Simulation summary

We ran BLYP on V_Bi^{×} (site 2 of 2) in Sc4AsBi3 (Cmmm, no. 65) (32-atom cell, from the pure elements) (remark: doubtful: it includes the strain energy of another functional's geometry) and found that its formation energy is 2.05 eV.
When AlCl3 (R-3) is calculated with GW (G₀W₀@PBE), the calculated energy band gap is 8.15 eV.
We ran PBEsol on a (001)-cut slab of AuAg4 (about 10 Å thick ({100} on the underlying cubic axes), with Li for the outermost Ag) (remark: doubtful) and found that its z_max − z_min of the atomic positions is 7.721 Å.
We ran HSE06 on B_i^{×} in La2AgSi2 (P4/mbm, no. 127) (30-atom cell) and found that its density of states within about 0.4 eV of the Fermi energy is 0.406 states/eV per atom.
When a (11-20)-oriented Mn4AuC2As surface (P-6m2, no. 187) (4.4 Å film) is calculated with r2SCAN, the total magnetic moment per atom is 1.46 μB/atom.
We ran r²SCAN+rVV10 on Na_Li (site 2 of 2) in Cs2Li3GaO4 (Ibam, no. 72) (1 in 12) and found that its substitution energy is 1.14 eV.
We ran PBEsol on Zn_Pt (next to 2 Pt, 4 Si, 4 Ti and 2 Zr) in ZrTiPt2Si2 (Pmc21, no. 26) (1 in 8) and found that its substitution energy is 2.01 eV.
When Bi_Ge (site 1 of 3) in La2Cu4Ge3As (P4mm, no. 99) (1 in 9) is calculated with LDA, the density of states within about 0.4 eV of the Fermi energy is 0.299 states/eV per atom.
When a neutral Au-on-Sc antisite in Sc2AuAl3 (R-3m) (24-atom cell, from the pure elements) is calculated with BEEF-vdW (remark: doubtful: it includes the strain energy of another functional's geometry), the formation energy is 1.02 eV.
When Br substituting for Se (3-fold site) in a sheet of As2Se3 (1 in 27) is calculated with mBEEF (remark: doubtful), the electron work function is 4.67 eV.
When a (101)-oriented Rh5Pt2 surface (I4/mmm, no. 139) (8.0 Å film) is calculated with r2SCAN, the E_surf is 2.47 J m-2.
When V_N^{×} (site 4 of 6) in InGa3Al2N6 (P3m1, no. 156) (36-atom cell, from the pure elements) is calculated with r2SCAN, the formation energy is 4.51 eV.
When a (001)-oriented YZr5Zn6 surface (Immm, no. 71) (14.1 Å film) is calculated with PBEsol, the electron work function is 4.18 eV.
When Si_Sc^{×} in Sc2Pt4AlSi3 (P-4m2, no. 115) (40-atom cell, from the pure elements) is calculated with HSE06 (remark: doubtful: it includes the strain energy of another functional's geometry), the formation energy is 4.28 eV.
We ran optB88-vdW on Ta5NbIn2 (I4/mmm, no. 139) and found that its density of states within about 0.4 eV of the Fermi energy is 0.591 states/eV per atom and its ΔE_mix vs. P4/mmm Ta3In and P4/mmm Nb3In is 8.394 meV/atom.
When V_Cu^{×} in InAuCuBi (P3m1, no. 156) (36-atom cell, from the pure elements) is calculated with r²SCAN+SOC (remark: doubtful: it includes the strain energy of another functional's geometry), the formation energy is -0.03 eV.